DFT results

Ruddlesden-Popper Ba2PbO4 (space group I4/mmm), (100) surface
functional: r²SCAN
E_surf: 0.8 J m-2

In₈As₇PS₃₂ (space group P4̄), (120) surface
functional: r²SCAN+rVV10
E_surf: 0.4 J m-2

LaB₂C₂ (space group P4/mbm), (112) surface
functional: r²SCAN
E_surf: 1.7 J m-2

V₅Tl₃O₁₄ (space group P31m), (101̄1) surface, alternative termination
functional: r²SCAN+U+rVV10
remark: may be polar
E_surf: 0.6 J m-2

ordered TiGe₀.₁₂₅Si₀.₈₇₅ (space group P1̄), (001) surface
functional: r²SCAN
E_surf: 1.9 J m-2

ZnPt₅Hf (space group P4/mmm), (113) surface
functional: r²SCAN
E_surf: 1.8 J m-2

Al₃SbTe₃ (space group Cm), (201̄) surface
functional: r²SCAN+rVV10
remark: may be polar
E_surf: 0.6 J m-2

Ta₃IrIn₃Bi₈SbO₂₈ (space group P1), (100) surface
functional: r²SCAN
remark: may be polar
E_surf: 0.9 J m-2

Ba4Sb2Te (space group Pnma), (101) surface
functional: r²SCAN+rVV10
remark: may be polar
E_surf: 0.6 J m-2

Al₁₉Co₈Li₉ (space group P3̄1m), (101̄0) surface, NM calculation
functional: r²SCAN
E_surf: 1.4 J m-2

ZrHf₂SrN₄ (space group R3̄m), (011̄5) surface
functional: r²SCAN
E_surf: 1.5 J m-2

Y₃SiTe₂ (space group I4/mmm), (001) surface
functional: r²SCAN+rVV10
E_surf: 0.4 J m-2

CuPd(HCO₃)(NO₃)₃ (space group P2₁), (101̄) surface
functional: r²SCAN+U+rVV10
remark: perhaps lowered by a distortion
E_surf: 0.4 J m-2

SnO (space group Cmcm), (010) surface
functional: r²SCAN+rVV10
E_surf: 0.1 J m-2

HfBa₃O₅ (space group P4/mmm), (110) surface
functional: r²SCAN
E_surf: 0.8 J m-2

GaTi₃N (space group Cmcm), (130) surface
functional: r²SCAN
E_surf: 2.0 J m-2

double perovskite WMgBa₂O₆, (111) surface
functional: r²SCAN
E_surf: 1.2 J m-2

InBr (space group Cmcm), (111) surface
functional: r²SCAN+rVV10
E_surf: 0.2 J m-2

Ti2CuZnSi2 (space group Pmn21), (001) surface
functional: r²SCAN
E_surf: 1.9 J m-2

Zr2VAl3 (space group R-3m), (21-31) surface
functional: PBEsol
E_surf: 2.0 J m-2

LuHf2Os6 (space group R-3m), (11-23) surface
functional: r²SCAN
E_surf: 2.8 J m-2

Ni₃CoP₈ (space group R3̄), (011̄2) surface, NM calculation
functional: r²SCAN
E_surf: 1.5 J m-2

In₂TlF₇ (space group Immm), (001) surface
functional: r²SCAN+rVV10
E_surf: 0.5 J m-2

Ti2Co (space group I4/mmm), (105) surface
functional: r²SCAN
E_surf: 2.2 J m-2